- Mg2LaTaO6 (R-3): HSE06@PBE theoretical Eg 6.12 eV
- cubic barium titanate (Pm3̄m), +2% uniaxial strain along [001]: WC theoretical Eg 1.75 eV [observed: unstrained BaTiO3 (Pm-3m): band gap 3.41 eV (thermal gap from high-temperature equilibrium conductivity (above 600 C), conductivity minimum vs PO2)]
- BaSc2SnO6 (R32), at 4 GPa: LDA theoretical Eg 1.19 eV
- HfZr₅Au₂Ag (Fmm2), +1.5% biaxial strain in the (001) plane: PBEsol theoretical Eg 0.00 eV
- orthorhombic barium hydride: HSE06@PBE theoretical Eg 3.82 eV
- Sr₃HfZr₂O₉ (P4/mmm), -1% uniaxial strain along [001]: revTPSS theoretical Eg 3.46 eV
- PbZrSe₃ (P4mm): HSE06@PBE theoretical Eg 1.66 eV
- Hf₂PtS₅Se, 2D sheet, +2% uniaxial strain in its plane, at right angles to a shortest lattice vector: r2SCAN theoretical Eg 1.29 eV